First-principles data

| Crystal | Symmetry | System | Theory | Nearest-neighbour Ce–Si distance, charge state +1 [angstrom] | Distance of the Ce atom from the lattice site, charge +1 [angstrom] | Nearest-neighbour Ce–Si distance, charge state 0 [angstrom] | Distance of the Ce atom from the lattice site, charge 0 [angstrom] | Nearest-neighbour Ce–Si distance, charge state -1 [angstrom] | Distance of the Ce atom from the lattice site, charge -1 [angstrom] |
|---|---|---|---|---|---|---|---|---|---|
| GeSi3 | P-4m2 | substitutional cerium on the silicon site, at the 2g position of the ordered alloy, a site surrounded by 2 Si and 2 Ge atoms at 2.38 Å on average | DD-RSH-CAM | 2.78 | 1.07 | 2.79 | 1.11 | 2.82 | 1.12 |